Ba2MgB2O6 in R-3m
functional: hybrid DFT (HSE06)
calculated minimum vertical gap between the valence and conduction bands: 6.73 eV